First-principles data

tetragonal Zr₈In₄Cd₃Ga in #139 (-1% strain applied along the [001] axis) was studied in DFT-r2SCAN, where its density of states N(E) averaged over approximately EF ± 0.4 eV equals 0.685 states/eV per atom, its strain energy Es equals 0.524 meV atom⁻¹ and its uniaxial stress (tension positive) equals -0.805 GPa.
Within DFT (LDA), Ta4VW in Pmmm is found to have a density of states N(E) averaged over approximately EF ± 0.4 eV of 1.250 states/eV per atom.